InGaZnO4 (R3m) containing 3.1×10²¹ cm⁻³ of Al_In defects (25% of In sites), Ga and Zn ordered into separate layers, periodic impurities in the neutral charge state, lattice vectors from r2SCAN before doping, SOC off / LAK on r2SCAN geometries (remark: not checked against measurements) / conduction band velocity normalized to the undoped band's at the level one electron per dopant would reach (corrected for the dopant array's band folding): 0.96 / Bloch character of the unfolded conduction band at the filling level for one electron per dopant atom: 95 % / contribution of aluminum orbitals to the conduction band at the hypothetical Fermi surface for one electron per dopant: 1.3 % / projected weight of the undoped conduction band on the atom to be replaced, at the level one electron per dopant would reach: 5.9 %
carbon (Fd-3m, no. 227), vacancy, charge -2, spin 1, about C3v symmetry, nucleus: C with 3 C at 1.49 to 1.50 Å, with the most spin, mean of 3 alike / DD-PBE0 on HSE06 geometries / A_iso(¹³C): 133 MHz / dipolar ¹³C hyperfine coupling constant T (A∥ = a_iso + 2T): 27.5 MHz / Voronoi spin population of the atom: 0.516 electrons
Si(100)-(2×1), with one H on each dimer atom, reaction Si-H* + MoCl5 → Si-MoCl4* + HCl (ligand exchange on a hydrogen-ended surface), 1.18 nm² cell / transition-state theory on r2SCAN+rVV10 (remark: not checked against measurements) / log10(k/s⁻¹) from the adsorbed state at 300 °C: 6.7 / log10(k/s⁻¹) from the adsorbed state at 400 °C: 7.6
tungsten carbide (P-6m2, no. 187), free-standing wire, 0.87 nm across and running along [0001],, 16 atoms/cell, cell formula W8C8 / r2SCAN meta-GGA (remark: magnetic here, unlike the bulk, perhaps spuriously) / electronic density of states at the Fermi energy, N(EF): 0.493 states/(eV atom)
O vacancy near the interface of amorphous Al2O3 on bixbyite In2O3(001), 1.9 Å into the amorphous Al2O3 from interface 1, total charge +1, reaction: H in the O vacancy → the vacancy + H on a nearby anion / HISS (remark: one path at one site in one model; not checked against measurements) / forward activation energy: 2.36 eV / reverse reaction barrier: 0.38 eV / ΔE = E_final − E_initial: 1.99 eV
HfO2 in the tetragonal P42/nmc structure with Sr replacing 3.12% of the cations, charge-balanced by vacancies on 1.56% of the O sites, epitaxially strained to the (111) plane of the polar phase at +3% biaxial strain, in its own lowest-energy orientation, single Hf31SrO63 SQS / r2SCAN+rVV10 (remark: not checked against measurements; the tetragonal cell is distorted, and is tetragonal only on average) / shortest axis of the pseudocubic unit cell: 5.128 Å / second-longest pseudocubic lattice parameter: 5.141 Å / longest pseudocubic lattice parameter: 5.208 Å
bixbyite indium oxide, Ga on the In site neighboring an O interstitial, charge +2, on the In site with 6 O at 2.13 to 2.23 Å, atom: O with 2 O at 1.45 to 1.46 Å and 1 Ga at 1.94 Å, part of the defect / r2SCAN ΔSCF (remark: such values missed their lab check; less sure, as charge may have moved towards the hole) / O 1s core-level shift (CLS) referenced to the ideal bulk crystal: 6.12 eV / final-state contribution to the O 1s core-level shift relative to the perfect crystal: 0.03 eV
N-doped tetragonal (P42/nmc) HfO2 with N on 3.12% of anion sites and charge-compensating O vacancies on 1.56% of O sites, Hf32O61N2 periodic cell, no epitaxial constraint, relaxed lattice / r2SCAN meta-GGA (remark: not checked against measurements; the tetragonal cell is distorted, and is tetragonal only on average) / mean high-frequency relative permittivity: 4.80